| Compound | Symmetry | observed | Method | Bulk modulus [GPa] |
|---|---|---|---|---|
| zinc-blende CdS | F-43m | CdS (hexagonal, P63mc): bulk modulus = 61.4 GPa (single crystal, 293 K, Reuss value from single-crystal elastic constants) | BLYP | 46 |
| Ba | Im-3m | bulk modulus = 10.3 GPa (bcc, 298 K, annealed) | r2SCAN | 9 |
| Sn<sub>2</sub>Ge<sub>2</sub>Se<sub>3</sub>Te | P4/mmm | - | LDA | 61 |
| RuFeAl<sub>2</sub> | P4/mmm | - | SevenNet-0 (machine-learned potential) | 145 |